Relaxed structures from a DFT study of interstitial S at the 1/2⟨110⟩ 60° dislocation in Au (Fm-3m)

They can include metastable forms and reference structures, such as a clean host or a free molecule. Learned potentials proposed many of the starting structures, and made any amorphous part.

The defect in the dipole's cell (Au630S), relaxed in PBEsol with the first 420 atoms held:
631
Lattice="43.9403 0 -0.7218 1.2405 28.2963 0.7132 0 0 8.6613" pbc="T T T"
Au 42.462 10.467 -0.264
Au 44.093 12.923 -0.321
Au 37.706 3.279 -0.156
Au 34.266 5.583 -0.192
Au 24.117 5.735 -0.234
Au 30.933 7.942 -0.177
Au 25.957 8.037 -0.189
Au 40.888 8.031 -0.162
Au 37.557 10.347 -0.157
Au 39.202 12.779 -0.186
Au 40.848 15.215 -0.201
Au 42.473 17.647 -0.219
Au 41.219 1.049 -0.068
Au 39.33 5.637 -0.109
Au 35.922 7.942 -0.146
Au 32.637 10.303 -0.128
Au 27.719 10.375 -0.126
Au 34.316 12.698 -0.105
Au 42.842 3.41 -0.025
Au 3.418 10.666 0.269
Au 1.867 8.208 0.388
Au 1.799 15.387 0.369
Au 40.818 26.998 0.543
Au 42.774 22.468 0.58
Au 0.494 5.775 0.713
Au 44.384 24.811 0.692
Au 2.457 1.239 0.805
Au 4.097 3.591 0.917
Au 7.662 1.351 1.085
Au 12.848 1.4 1.218
Au 35.143 3.259 1.212
Au 19.751 3.582 1.217
Au 31.735 5.588 1.218
Au 21.545 5.822 1.233
Au 5.761 5.899 1.224
Au 43.357 8.107 1.224
Au 40.011 10.398 1.245
Au 41.647 12.837 1.196
Au 43.294 15.285 1.17
Au 38.634 0.983 1.28
Au 9.334 3.659 1.262
Au 14.542 3.7 1.284
Au 36.798 5.597 1.295
Au 16.305 5.97 1.303
Au 33.429 7.931 1.283
Au 28.44 7.978 1.257
Au 38.409 7.977 1.301
Au 23.492 8.119 1.263
Au 18.646 8.322 1.307
Au 30.175 10.324 1.317
Au 35.1 10.313 1.308
Au 25.274 10.454 1.323
Au 36.76 12.731 1.304
Au 38.409 15.168 1.304
Au 40.026 17.601 1.315
Au 41.597 20.023 1.274
Au 43.805 1.14 1.448
Au 40.27 3.332 1.357
Au 41.872 5.698 1.374
Au 11.007 5.981 1.366
Au 9.122 8.33 1.445
Au 13.89 8.419 1.369
Au 20.42 10.669 1.357
Au 15.572 10.831 1.417
Au 22.11 13.006 1.426
Au 10.721 10.801 1.496
Au 12.356 13.234 1.533
Au 17.24 13.196 1.471
Au 18.917 15.545 1.533
Au 4.005 22.616 1.545
Au 2.067 27.171 1.468
Au 5.866 10.718 1.619
Au 7.485 13.149 1.627
Au 9.132 15.587 1.625
Au 14.023 15.634 1.564
Au 10.79 18.008 1.618
Au 15.715 18.008 1.606
Au 7.477 20.34 1.625
Au 12.456 20.394 1.639
Au 9.081 22.722 1.625
Au 5.604 24.982 1.56
Au 7.237 27.334 1.633
Au 4.296 8.295 1.67
Au 4.246 15.476 1.737
Au 5.88 17.917 1.686
Au 2.531 20.204 1.712
Au 40.108 22.419 1.679
Au 14.144 22.739 1.703
Au 10.732 25.063 1.705
Au 0.971 10.565 1.813
Au 2.598 13.026 1.765
Au 0.98 17.745 1.847
Au 15.841 25.058 1.786
Au 12.407 27.382 1.825
Au 17.54 27.356 1.858
Au 41.772 24.726 1.986
Au 43.414 27.073 2.108
Au 1.488 3.501 2.22
Au 3.093 5.848 2.314
Au 5.052 1.319 2.366
Au 10.262 1.38 2.627
Au 6.723 3.623 2.591
Au 42.462 10.467 2.623
Au 44.093 12.923 2.566
Au 44.024 20.101 2.555
Au 15.429 1.388 2.66
Au 37.706 3.279 2.731
Au 11.938 3.695 2.737
Au 17.148 3.66 2.698
Au 34.266 5.583 2.695
Au 24.117 5.735 2.653
Au 18.942 5.908 2.709
Au 30.933 7.942 2.711
Au 35.922 7.942 2.741
Au 25.957 8.037 2.698
Au 40.888 8.031 2.725
Au 21.054 8.219 2.725
Au 37.557 10.347 2.73
Au 39.202 12.779 2.701
Au 40.848 15.215 2.687
Au 42.473 17.647 2.668
Au 41.219 1.049 2.819
Au 39.33 5.637 2.779
Au 8.383 5.939 2.796
Au 13.651 5.997 2.784
Au 11.514 8.386 2.846
Au 16.263 8.397 2.781
Au 32.637 10.303 2.759
Au 27.719 10.375 2.761
Au 22.843 10.556 2.78
Au 17.998 10.77 2.828
Au 34.316 12.698 2.782
Au 42.842 3.41 2.863
Au 13.146 10.839 2.897
Au 19.678 13.114 2.891
Au 14.798 13.238 2.943
Au 1.439 22.538 2.922
Au 3.031 24.902 2.941
Au 6.713 8.3 2.967
Au 8.297 10.752 2.992
Au 9.92 13.196 3.019
Au 11.576 15.624 3.033
Au 16.472 15.608 2.99
Au 6.548 22.679 3.028
Au 4.653 27.264 2.984
Au 5.044 13.1 3.134
Au 6.69 15.538 3.118
Au 8.333 17.971 3.086
Au 13.252 18.023 3.052
Au 4.998 20.283 3.091
Au 9.963 20.378 3.069
Au 14.952 20.387 3.098
Au 11.613 22.74 3.112
Au 8.168 25.039 3.072
Au 3.418 10.666 3.156
Au 3.428 17.845 3.199
Au 16.676 22.719 3.165
Au 13.289 25.069 3.204
Au 9.827 27.364 3.191
Au 1.867 8.208 3.275
Au 1.799 15.387 3.256
Au 14.975 27.384 3.3
Au 40.818 26.998 3.43
Au 42.774 22.468 3.467
Au 0.494 5.775 3.6
Au 44.384 24.811 3.579
Au 2.457 1.239 3.692
Au 4.097 3.591 3.804
Au 7.662 1.351 3.972
Au 12.848 1.4 4.105
Au 35.143 3.259 4.099
Au 19.751 3.582 4.104
Au 9.334 3.659 4.149
Au 31.735 5.588 4.105
Au 21.545 5.822 4.12
Au 5.761 5.899 4.111
Au 28.44 7.978 4.144
Au 43.357 8.107 4.111
Au 40.011 10.398 4.132
Au 41.647 12.837 4.083
Au 43.294 15.285 4.057
Au 38.634 0.983 4.167
Au 40.27 3.332 4.244
Au 14.542 3.7 4.171
Au 36.798 5.597 4.182
Au 16.305 5.97 4.191
Au 33.429 7.931 4.17
Au 38.409 7.977 4.188
Au 23.492 8.119 4.15
Au 18.646 8.322 4.194
Au 30.175 10.324 4.204
Au 35.1 10.313 4.195
Au 25.274 10.454 4.21
Au 20.42 10.669 4.245
Au 36.76 12.731 4.191
Au 38.409 15.168 4.191
Au 40.026 17.601 4.202
Au 41.597 20.023 4.161
Au 43.805 1.14 4.335
Au 41.872 5.698 4.261
Au 11.007 5.981 4.253
Au 9.122 8.33 4.332
Au 13.89 8.419 4.257
Au 15.572 10.831 4.304
Au 22.11 13.006 4.313
Au 10.721 10.801 4.383
Au 12.356 13.234 4.42
Au 17.24 13.196 4.358
Au 18.917 15.545 4.42
Au 4.005 22.616 4.433
Au 5.604 24.982 4.447
Au 2.067 27.171 4.355
Au 5.866 10.718 4.506
Au 7.485 13.149 4.514
Au 9.132 15.587 4.512
Au 14.023 15.634 4.451
Au 10.79 18.008 4.505
Au 15.715 18.008 4.493
Au 7.477 20.34 4.512
Au 12.456 20.394 4.526
Au 9.081 22.722 4.512
Au 7.237 27.334 4.52
Au 4.296 8.295 4.557
Au 4.246 15.476 4.624
Au 5.88 17.917 4.573
Au 2.531 20.204 4.599
Au 40.108 22.419 4.566
Au 14.144 22.739 4.59
Au 10.732 25.063 4.592
Au 0.971 10.565 4.7
Au 2.598 13.026 4.652
Au 0.98 17.745 4.734
Au 15.841 25.058 4.673
Au 12.407 27.382 4.712
Au 17.54 27.356 4.746
Au 41.772 24.726 4.873
Au 43.414 27.073 4.996
Au 1.488 3.501 5.107
Au 3.093 5.848 5.201
Au 5.052 1.319 5.253
Au 44.024 20.101 5.442
Au 10.262 1.38 5.514
Au 15.429 1.388 5.547
Au 6.723 3.623 5.478
Au 24.117 5.735 5.54
Au 42.462 10.467 5.51
Au 44.093 12.923 5.453
Au 37.706 3.279 5.618
Au 11.938 3.695 5.624
Au 17.148 3.66 5.586
Au 34.266 5.583 5.582
Au 18.942 5.908 5.596
Au 30.933 7.942 5.598
Au 35.922 7.942 5.628
Au 25.957 8.037 5.586
Au 40.888 8.031 5.612
Au 21.054 8.219 5.612
Au 32.637 10.303 5.647
Au 37.557 10.347 5.617
Au 27.719 10.375 5.648
Au 39.202 12.779 5.588
Au 40.848 15.215 5.574
Au 42.473 17.647 5.555
Au 41.219 1.049 5.706
Au 39.33 5.637 5.666
Au 8.383 5.94 5.683
Au 13.651 5.997 5.671
Au 11.514 8.386 5.733
Au 16.263 8.397 5.668
Au 22.843 10.556 5.667
Au 17.998 10.77 5.715
Au 34.316 12.698 5.669
Au 42.842 3.41 5.75
Au 13.145 10.839 5.784
Au 19.678 13.114 5.778
Au 14.798 13.238 5.83
Au 1.439 22.538 5.809
Au 3.031 24.902 5.828
Au 6.713 8.3 5.855
Au 8.297 10.752 5.879
Au 9.92 13.196 5.906
Au 11.576 15.624 5.92
Au 16.472 15.608 5.877
Au 13.252 18.023 5.939
Au 6.548 22.679 5.916
Au 4.653 27.264 5.871
Au 3.418 10.666 6.043
Au 5.044 13.1 6.021
Au 6.69 15.538 6.005
Au 8.333 17.971 5.973
Au 4.998 20.283 5.978
Au 9.963 20.378 5.956
Au 14.952 20.387 5.985
Au 11.613 22.74 5.999
Au 8.168 25.039 5.959
Au 1.799 15.387 6.143
Au 3.428 17.845 6.086
Au 16.676 22.719 6.052
Au 13.289 25.069 6.091
Au 9.827 27.364 6.078
Au 1.867 8.208 6.162
Au 14.975 27.384 6.187
Au 40.818 26.998 6.317
Au 42.774 22.468 6.354
Au 0.494 5.775 6.487
Au 44.384 24.811 6.466
Au 2.457 1.239 6.579
Au 4.097 3.591 6.692
Au 7.662 1.351 6.859
Au 43.294 15.285 6.944
Au 12.848 1.4 6.992
Au 35.143 3.259 6.987
Au 19.751 3.582 6.991
Au 9.334 3.659 7.037
Au 31.735 5.588 6.992
Au 21.545 5.822 7.007
Au 5.761 5.899 6.998
Au 28.44 7.978 7.031
Au 23.492 8.119 7.038
Au 43.357 8.107 6.999
Au 40.011 10.398 7.019
Au 41.647 12.837 6.971
Au 41.597 20.023 7.048
Au 38.634 0.983 7.053
Au 40.27 3.332 7.131
Au 14.542 3.7 7.058
Au 36.798 5.597 7.069
Au 41.872 5.698 7.149
Au 11.007 5.981 7.14
Au 16.305 5.97 7.078
Au 33.429 7.931 7.057
Au 38.409 7.977 7.075
Au 18.646 8.322 7.081
Au 13.89 8.419 7.144
Au 30.175 10.324 7.091
Au 35.1 10.313 7.083
Au 25.274 10.454 7.098
Au 20.42 10.669 7.131
Au 36.76 12.731 7.079
Au 38.409 15.168 7.079
Au 40.026 17.601 7.09
Au 43.805 1.14 7.223
Au 9.122 8.33 7.219
Au 15.572 10.831 7.191
Au 22.11 13.006 7.2
Au 17.24 13.196 7.245
Au 2.067 27.171 7.242
Au 10.721 10.801 7.27
Au 12.356 13.234 7.307
Au 18.917 15.545 7.307
Au 14.023 15.634 7.338
Au 4.005 22.616 7.32
Au 5.604 24.982 7.334
Au 4.296 8.295 7.444
Au 5.866 10.718 7.393
Au 7.485 13.149 7.402
Au 9.132 15.587 7.399
Au 10.79 18.008 7.392
Au 15.715 18.008 7.38
Au 7.477 20.34 7.399
Au 12.456 20.394 7.413
Au 9.081 22.722 7.399
Au 7.237 27.334 7.407
Au 2.598 13.026 7.539
Au 4.246 15.476 7.511
Au 5.88 17.917 7.461
Au 2.531 20.204 7.486
Au 40.108 22.419 7.454
Au 14.144 22.739 7.477
Au 10.732 25.063 7.479
Au 0.971 10.565 7.586
Au 0.98 17.745 7.621
Au 15.841 25.058 7.56
Au 12.407 27.382 7.599
Au 17.54 27.356 7.633
Au 41.772 24.726 7.76
Au 43.414 27.073 7.883
Au 1.488 3.502 7.994
Au 5.052 1.319 8.14
Au 3.093 5.848 8.088
Au 44.024 20.101 8.33
Au 10.262 1.38 8.401
Au 15.429 1.388 8.434
Au 6.723 3.623 8.365
Au 11.938 3.695 8.511
Au 17.148 3.66 8.472
Au 18.942 5.908 8.483
Au 21.054 8.219 8.499
Au 8.383 5.939 8.569
Au 13.651 5.997 8.558
Au 11.514 8.386 8.62
Au 16.263 8.397 8.555
Au 22.843 10.556 8.554
Au 17.998 10.77 8.602
Au 6.713 8.3 8.741
Au 13.146 10.839 8.671
Au 19.678 13.114 8.665
Au 14.798 13.238 8.717
Au 1.439 22.538 8.695
Au 3.031 24.902 8.715
Au 8.297 10.752 8.766
Au 9.92 13.196 8.793
Au 11.576 15.624 8.807
Au 16.472 15.608 8.764
Au 13.252 18.023 8.826
Au 9.963 20.378 8.843
Au 6.548 22.679 8.802
Au 8.168 25.039 8.846
Au 4.653 27.264 8.757
Au 5.044 13.1 8.908
Au 6.69 15.538 8.892
Au 8.333 17.971 8.86
Au 4.998 20.283 8.865
Au 14.952 20.387 8.872
Au 11.613 22.74 8.886
Au 16.676 22.719 8.939
Au 3.428 17.845 8.973
Au 13.289 25.069 8.977
Au 9.827 27.364 8.965
Au 14.975 27.384 9.074
Au 25.768 1.037 -0.338
Au 30.899 0.966 -0.322
Au 36.057 0.977 -0.256
Au 20.601 1.26 -0.281
Au 27.48 3.313 -0.28
Au 32.582 3.268 -0.263
Au 22.348 3.488 -0.258
Au 29.202 5.616 -0.232
Au 29.424 12.716 -0.07
Au 35.975 15.118 -0.094
Au 37.595 17.554 -0.066
Au 24.542 12.883 -0.039
Au 31.102 15.075 -0.024
Au 26.218 15.205 0.021
Au 32.751 17.467 0.021
Au 39.183 20.001 -0.045
Au 21.35 15.441 0.066
Au 27.883 17.531 0.074
Au 23.03 17.76 0.126
Au 29.547 19.872 0.13
Au 34.364 19.921 0.075
Au 24.741 20.063 0.188
Au 19.879 20.29 0.218
Au 32.608 22.321 0.187
Au 37.566 22.368 0.152
Au 21.648 22.611 0.275
Au 34.05 24.689 0.252
Au 39.17 24.711 0.338
Au 23.469 24.88 0.339
Au 18.383 25.034 0.349
Au 30.48 26.971 0.334
Au 26.452 22.349 0.424
Au 28.799 24.742 0.352
Au 35.65 26.986 0.354
Au 25.269 27.101 0.364
Au 20.105 27.316 0.403
Au 28.337 0.982 1.117
Au 33.47 0.964 1.14
Au 23.193 1.15 1.132
Au 18.007 1.343 1.196
Au 30.031 3.282 1.168
Au 24.925 3.393 1.164
Au 26.666 5.666 1.208
Au 31.873 12.686 1.358
Au 26.98 12.785 1.387
Au 28.658 15.121 1.44
Au 33.542 15.086 1.39
Au 35.172 17.512 1.425
Au 23.782 15.32 1.488
Au 30.322 17.471 1.497
Au 31.94 19.907 1.532
Au 36.766 19.96 1.476
Au 25.456 17.637 1.552
Au 20.604 17.876 1.586
Au 27.177 19.953 1.608
Au 29.844 22.335 1.582
Au 35.053 22.341 1.585
Au 22.325 20.207 1.653
Au 17.419 20.349 1.661
Au 19.168 22.682 1.727
Au 31.449 24.638 1.684
Au 36.601 24.691 1.716
Au 24.114 22.527 1.76
Au 26.129 24.751 1.774
Au 20.93 24.984 1.786
Au 27.872 27.016 1.776
Au 33.059 26.954 1.781
Au 22.684 27.231 1.822
Au 38.226 26.991 1.855
Au 30.902 0.961 2.564
Au 36.053 0.972 2.63
Au 25.769 1.057 2.554
Au 20.599 1.263 2.607
Au 27.481 3.326 2.607
Au 32.583 3.266 2.624
Au 22.35 3.487 2.629
Au 29.203 5.62 2.655
Au 29.424 12.719 2.817
Au 24.54 12.881 2.848
Au 35.976 15.116 2.793
Au 37.597 17.553 2.82
Au 39.185 20 2.84
Au 31.105 15.074 2.86
Au 26.216 15.202 2.908
Au 32.747 17.491 2.9
Au 21.351 15.443 2.953
Au 27.89 17.525 2.963
Au 23.034 17.773 3.011
Au 18.161 17.952 3.042
Au 29.562 19.919 3.006
Au 34.339 19.934 2.955
Au 32.442 22.318 3.005
Au 37.573 22.369 3.035
Au 24.775 20.124 3.07
Au 19.874 20.291 3.103
Au 27.243 22.417 3.108
Au 28.846 24.681 3.141
Au 34.018 24.656 3.143
Au 21.644 22.623 3.167
Au 39.173 24.712 3.225
Au 23.511 24.907 3.212
Au 18.386 25.034 3.237
Au 30.49 26.954 3.222
Au 35.639 26.971 3.24
Au 25.289 27.105 3.235
Au 20.104 27.317 3.29
Au 28.336 0.988 3.998
Au 33.47 0.963 4.025
Au 23.191 1.153 4.02
Au 18.007 1.343 4.084
Au 30.029 3.284 4.054
Au 24.926 3.391 4.055
Au 26.666 5.666 4.099
Au 31.873 12.686 4.247
Au 26.979 12.784 4.275
Au 28.659 15.116 4.329
Au 33.541 15.089 4.273
Au 35.172 17.511 4.306
Au 23.781 15.322 4.372
Au 30.321 17.469 4.367
Au 25.453 17.642 4.424
Au 31.941 19.9 4.428
Au 36.769 19.955 4.353
Au 35.067 22.333 4.427
Au 20.602 17.875 4.471
Au 27.174 19.954 4.472
Au 22.319 20.203 4.527
Au 17.419 20.349 4.549
Au 29.841 22.329 4.459
Au 24.114 22.514 4.548
Au 19.167 22.681 4.613
Au 31.454 24.625 4.598
Au 36.6 24.689 4.6
Au 26.132 24.756 4.608
Au 27.874 27.022 4.636
Au 20.926 24.982 4.672
Au 33.057 26.952 4.664
Au 38.226 26.99 4.742
Au 22.68 27.23 4.707
Au 25.767 1.038 5.448
Au 30.896 0.967 5.449
Au 36.056 0.976 5.516
Au 20.6 1.259 5.496
Au 27.479 3.314 5.496
Au 32.582 3.268 5.511
Au 22.347 3.488 5.517
Au 29.201 5.616 5.543
Au 29.425 12.715 5.704
Au 24.54 12.883 5.734
Au 31.101 15.077 5.746
Au 35.975 15.118 5.68
Au 37.596 17.553 5.708
Au 39.183 20 5.728
Au 26.215 15.206 5.794
Au 21.35 15.44 5.839
Au 27.881 17.523 5.849
Au 32.749 17.469 5.782
Au 34.369 19.912 5.835
Au 26.482 22.321 5.825
Au 32.639 22.297 5.814
Au 23.028 17.76 5.897
Au 18.161 17.953 5.929
Au 29.544 19.85 5.883
Au 24.734 20.062 5.949
Au 37.568 22.367 5.925
Au 28.81 24.73 5.937
Au 19.878 20.29 5.988
Au 34.044 24.681 6.037
Au 21.642 22.61 6.056
Au 39.171 24.71 6.111
Au 23.469 24.877 6.074
Au 18.382 25.033 6.124
Au 30.477 26.969 6.1
Au 35.646 26.982 6.129
Au 25.265 27.106 6.106
Au 20.103 27.315 6.178
Au 28.315 0.961 6.887
Au 33.473 0.97 6.912
Au 23.188 1.145 6.907
Au 30.021 3.276 6.942
Au 24.922 3.388 6.94
Au 18.007 1.342 6.97
Au 26.665 5.662 6.985
Au 31.872 12.689 7.133
Au 26.978 12.783 7.161
Au 28.656 15.114 7.216
Au 33.541 15.082 7.161
Au 35.171 17.51 7.197
Au 36.77 19.958 7.247
Au 23.782 15.317 7.26
Au 30.317 17.458 7.266
Au 25.453 17.629 7.32
Au 31.984 19.83 7.308
Au 30.386 22.126 7.294
Au 35.061 22.335 7.343
Au 20.601 17.875 7.36
Au 27.159 19.973 7.374
Au 22.32 20.203 7.423
Au 17.423 20.348 7.436
Au 24.123 22.509 7.473
Au 19.161 22.68 7.502
S 28.175 22.901 7.463
Au 31.446 24.671 7.479
Au 36.608 24.691 7.487
Au 25.953 24.781 7.522
Au 27.835 26.948 7.53
Au 20.925 24.979 7.559
Au 33.059 26.973 7.553
Au 38.229 26.991 7.629
Au 22.683 27.219 7.595
Au 18.162 17.952 8.816

The defect in the perfect supercell (Au243S), relaxed in PBEsol with the first 33 atoms held:
244
Lattice="22.5026 0 1.4436 12.5015 21.2157 1.4436 0 0 8.6613" pbc="T T T"
Au 9.168 2.357 1.444
Au 5.834 4.715 1.444
Au 10.835 4.715 1.444
Au 8.334 4.715 2.887
Au 5.001 7.072 2.887
Au 15.002 7.072 2.887
Au 25.003 7.072 2.887
Au 21.669 9.429 2.887
Au 9.168 2.357 4.331
Au 5.834 4.715 4.331
Au 10.835 4.715 4.331
Au 19.169 9.429 4.331
Au 24.17 9.429 4.331
Au 20.836 11.787 4.331
Au 8.334 4.715 5.774
Au 5.001 7.072 5.774
Au 15.002 7.072 5.774
Au 25.003 7.072 5.774
Au 21.669 9.429 5.774
Au 9.168 2.357 7.218
Au 5.834 4.715 7.218
Au 10.835 4.715 7.218
Au 19.169 9.429 7.218
Au 24.17 9.429 7.218
Au 20.836 11.787 7.218
Au 8.334 4.715 8.661
Au 5.001 7.072 8.661
Au 15.002 7.072 8.661
Au 25.003 7.072 8.661
Au 21.669 9.429 8.661
Au 19.169 9.429 10.105
Au 24.17 9.429 10.105
Au 20.836 11.787 10.105
Au 2.546 0.014 1.441
Au 7.51 0.004 1.445
Au 12.495 0.004 1.447
Au 17.467 0.09 1.399
Au 4.189 2.366 1.443
Au 14.162 2.36 1.446
Au 19.167 2.402 1.449
Au 15.828 4.731 1.445
Au 7.498 7.06 1.443
Au 12.503 7.058 1.445
Au 17.5 7.085 1.443
Au 9.168 9.401 1.444
Au 14.175 9.414 1.444
Au 15.842 11.783 1.444
Au 12.534 14.055 1.397
Au 10.839 11.739 1.451
Au 31.494 16.218 2.709
Au 28.234 18.859 2.845
Au 5.024 0.009 2.888
Au 10.003 0.004 2.886
Au 14.995 0.003 2.89
Au 19.996 0.036 2.888
Au 0.079 0.107 2.884
Au 1.698 2.4 2.886
Au 6.678 2.362 2.888
Au 11.663 2.36 2.888
Au 16.655 2.394 2.886
Au 21.669 2.403 2.887
Au 3.342 4.727 2.887
Au 13.334 4.709 2.889
Au 18.332 4.743 2.886
Au 23.339 4.737 2.888
Au 10.001 7.059 2.888
Au 20.003 7.084 2.886
Au 6.665 9.407 2.888
Au 11.673 9.4 2.887
Au 16.671 9.434 2.885
Au 26.659 9.414 2.888
Au 8.335 11.74 2.889
Au 28.298 11.734 2.889
Au 13.349 11.752 2.886
Au 18.34 11.784 2.887
Au 23.326 11.782 2.887
Au 29.909 14.014 2.886
Au 10.009 14.102 2.889
Au 15.009 14.139 2.884
Au 20.001 14.14 2.888
Au 24.98 14.134 2.886
Au 11.96 16.301 2.89
Au 16.707 16.499 2.882
Au 21.663 16.498 2.888
Au 26.628 16.488 2.897
Au 13.376 18.864 2.885
Au 18.359 18.862 2.885
Au 23.321 18.86 2.889
Au 2.533 0.016 4.337
Au 7.513 0.005 4.328
Au 12.493 0.004 4.331
Au 4.182 2.366 4.333
Au 14.162 2.361 4.331
Au 19.166 2.403 4.323
Au 15.829 4.731 4.329
Au 20.837 4.741 4.331
Au 7.5 7.061 4.332
Au 12.505 7.058 4.33
Au 17.501 7.086 4.329
Au 22.505 7.083 4.332
Au 9.167 9.403 4.333
Au 14.176 9.413 4.329
Au 10.839 11.74 4.326
Au 15.842 11.784 4.329
Au 25.814 11.778 4.333
Au 17.509 14.14 4.329
Au 22.494 14.14 4.33
Au 27.458 14.13 4.335
Au 19.182 16.498 4.328
Au 24.145 16.497 4.333
Au 29.133 16.494 4.335
S 32.489 17.693 4.286
Au 15.878 18.87 4.321
Au 20.842 18.86 4.329
Au 25.794 18.86 4.334
Au 17.463 0.102 4.384
Au 12.54 14.052 4.376
Au 14.271 16.497 4.373
Au 30.523 19.069 4.357
Au 11.662 16.502 5.747
Au 0.005 0.008 5.773
Au 5.029 0.007 5.771
Au 9.999 0.004 5.773
Au 14.969 0.02 5.788
Au 19.973 0.097 5.802
Au 1.672 2.365 5.771
Au 6.678 2.362 5.774
Au 11.661 2.363 5.773
Au 16.649 2.4 5.787
Au 21.674 2.394 5.782
Au 3.336 4.718 5.773
Au 13.333 4.713 5.774
Au 18.329 4.746 5.769
Au 23.339 4.73 5.776
Au 10.001 7.057 5.774
Au 20.002 7.085 5.774
Au 6.664 9.413 5.778
Au 11.677 9.396 5.77
Au 16.672 9.43 5.771
Au 26.661 9.417 5.776
Au 8.328 11.747 5.784
Au 13.357 11.746 5.783
Au 28.305 11.744 5.777
Au 18.343 11.782 5.771
Au 23.327 11.781 5.776
Au 10.029 14.047 5.799
Au 29.927 14.034 5.774
Au 15.031 14.125 5.783
Au 20.005 14.141 5.773
Au 24.979 14.135 5.779
Au 16.713 16.496 5.784
Au 21.665 16.5 5.774
Au 26.627 16.489 5.771
Au 13.432 18.861 5.795
Au 18.364 18.862 5.766
Au 23.319 18.861 5.774
Au 28.222 18.864 5.832
Au 31.503 16.268 5.947
Au 33.499 19.093 5.946
Au 2.539 0.02 7.204
Au 7.513 0.004 7.218
Au 12.479 0.012 7.221
Au 4.183 2.368 7.212
Au 14.15 2.371 7.22
Au 19.144 2.42 7.216
Au 15.826 4.735 7.218
Au 20.835 4.745 7.216
Au 7.498 7.061 7.218
Au 12.504 7.058 7.218
Au 17.5 7.086 7.218
Au 22.505 7.083 7.217
Au 9.169 9.397 7.217
Au 14.178 9.411 7.218
Au 10.861 11.72 7.213
Au 15.854 11.774 7.218
Au 25.823 11.778 7.223
Au 12.525 14.146 7.216
Au 17.523 14.132 7.217
Au 22.49 14.14 7.218
Au 27.472 14.127 7.229
Au 14.175 16.481 7.211
Au 19.19 16.499 7.217
Au 24.143 16.497 7.217
Au 29.073 16.498 7.249
Au 15.903 18.855 7.21
Au 20.839 18.861 7.215
Au 25.787 18.863 7.237
Au 30.838 18.857 7.2
Au 19.972 0.102 8.631
Au 21.675 2.401 8.649
Au 10.035 14.031 8.624
Au 16.71 16.496 8.645
Au 13.449 18.863 8.62
Au 5.025 0.009 8.656
Au 9.998 0.003 8.664
Au 14.974 0.018 8.655
Au 0.093 0.132 8.657
Au 1.706 2.41 8.659
Au 6.677 2.362 8.66
Au 11.66 2.362 8.666
Au 16.649 2.397 8.653
Au 3.345 4.73 8.661
Au 13.332 4.714 8.666
Au 18.328 4.745 8.664
Au 23.34 4.734 8.657
Au 10.002 7.058 8.662
Au 20.003 7.086 8.662
Au 6.664 9.411 8.659
Au 11.675 9.398 8.666
Au 16.671 9.431 8.662
Au 26.668 9.426 8.662
Au 8.33 11.741 8.652
Au 13.353 11.749 8.65
Au 18.343 11.781 8.664
Au 23.326 11.782 8.661
Au 28.331 11.78 8.664
Au 15.031 14.126 8.652
Au 20.004 14.139 8.664
Au 24.976 14.137 8.662
Au 29.999 14.135 8.662
Au 11.665 16.503 8.685
Au 21.665 16.498 8.664
Au 26.606 16.504 8.664
Au 31.669 16.501 8.663
Au 18.36 18.861 8.661
Au 23.312 18.86 8.664
Au 28.329 18.877 8.668
Au 33.337 18.858 8.661
Au 29.98 21.212 8.664
Au 20.838 4.741 10.103
Au 22.504 7.083 10.104
Au 25.82 11.777 10.102
Au 17.51 14.14 10.105
Au 22.492 14.139 10.108
Au 27.466 14.128 10.096
Au 14.266 16.497 10.055
Au 19.184 16.498 10.104
Au 24.144 16.497 10.111
Au 29.069 16.499 10.08
Au 15.879 18.869 10.108
Au 20.838 18.859 10.104
Au 25.792 18.862 10.095
Au 30.844 18.856 10.14
Au 33.545 19.122 11.367
